Task: estimate the SevenNet-0 (machine-learned potential) result for cubic Laves phase Pt2La.
Answer: formation enthalpy -1.1 eV per atom